PBE gives Ti₂NiPtSi₂ (space group P4̄m2) an energy of mixing from TiNiSi and TiPtSi in the F-43m structure of 17.19 meV/atom.